CdZn3Se3Te [Imm2] / PET-OMAD-S (machine-learned potential) / volume per atom: 25.1 Å^3/atom
Ru4Rh2NiAl7 intermetallic [C2/m] / DFT (LDA) (remark: doubtful: it includes the strain energy of another functional's geometry) / ΔH_f: -0.83 eV/atom
C6H8P2 [P2_1/c] / HSE06+D3 / P-site bond length averaged over the 2 nearest neighbours: 1.798 Å
Ba2CoPtN (barium cobalt platinum nitride) [P4/mmm], external pressure of 6 GPa / MACE-MPA-0 (machine-learned potential) / volume per atom: 21.2 Å^3/atom
cubic barium silicide / WC / lowest zone-center optical phonon frequency (negative if imaginary): 56.44 cm⁻¹
rhombohedral dibismuth triselenide [R-3m] / HSE06+D3 / computed E_g: 0.92 eV [experimental value: band gap 0.27 eV (tetradymite, 298 K)]
Cu2CrSiSe4 [Pmn2_1], (100)-plane biaxial strain: +3.6%, cell clamped out of plane / DFT-r2SCAN / average distance from each atom to its closest neighbor: 2.390 Å / smallest first-neighbour distance of silicon: 2.321 Å / distance from Si to its farthest first-shell neighbor: 2.357 Å
carbon diselenide [Pnma] / PET-OMat-S+D3(BJ) (machine-learned potential) / ΔH_f: 0.73 eV/atom
Ni2AgAl5 [P2] / v2-sregTM / N(E) within ~0.2 eV of E_F: 0.323 states/eV per atom
SrCoNi3O8 [R-3m] / DFT-r2SCAN / N(E) within ~0.4 eV of E_F: 0.390 states/eV per atom / spin polarization near the Fermi level: 90.56 % / largest single-site spin moment (m_max): 0.366 μB
CsK2AsO4 [I-42m], +1% uniaxial strain along [110] / DFT-r2SCAN / volume per atom: 20.2 Å^3/atom
Ga3InN2As2 [Pm] / DFT-r2SCAN / ΔH_f: -0.23 eV/atom
HgZn5S5Se [P3m1] / revTPSS / ΔH_f: -0.58 eV/atom
W2Nb3C5 (tungsten niobium carbide) [R-3m] / PET-OMAD-S (machine-learned potential) / volume per atom: 10.7 Å^3/atom
BiCrCl6 (bismuth chromium chloride) [C2], ferromagnetic alignment / DFT-HSE06 / computed E_g: 3.15 eV
UIr6Ge6 [P6/mmm] / DFT-PBEsol (remark: not the ground state; doubtful) / net magnetization: 0.16 μ_B/atom
Ti3S4Te2 [C2/m], cell parameters taken from Hf3S4Te2 / rVV10 (remark: doubtful: the average over energy may be far from the value at the Fermi level itself, and can even change the other way) / N(E) within ~0.2 eV of E_F: 0.505 states/eV per atom
Ba2Na2Te2Se [C2/m] / DFT-HSE06 / Na-site bond length averaged over the 4 nearest neighbours: 3.036 Å
Al2Pt intermetallic [Cmc2_1] / DFT-r2SCAN / R at 589 nm: 52.27 % / real part of the complex refractive index at 589 nm: 2.455 / k at 589 nm: 2.938 / real part of the complex refractive index at 193 nm: 1.561 / k at 193 nm: 2.120
Ru2CuAl2Ga intermetallic [I4/mmm] / PET-OMat-S (machine-learned potential) / lowest zone-center optical phonon frequency (negative if imaginary): 63.86 cm⁻¹
Fe2Rh3Pt2Ni intermetallic [Amm2] / PET-OMat-S (machine-learned potential) / ΔH_f: -0.04 eV/atom
C2GeSi [R3m] / r2SCAN+rVV10 / lattice parameter along the a axis: 2.895 Å / c-axis lattice parameter: 39.63 Å / calculated density: 4.320 g/cm³ / average distance from each atom to its closest neighbor: 1.848 Å / smallest first-neighbour distance of silicon: 1.812 Å / distance from Si to its farthest first-shell neighbor: 1.850 Å
NiAg2Cu3Sn6 intermetallic [P3m1] / DFT-r2SCAN / R at 589 nm: 72.57 % / real part of the complex refractive index at 589 nm: 2.389 / k at 589 nm: 4.832 / real part of the complex refractive index at 193 nm: 0.854 / k at 193 nm: 1.938
Ca2SbI [P3m1] / DFT-PBEsol (remark: doubtful) / direction-averaged hole mass m_h (harmonic mean): 0.811 m₀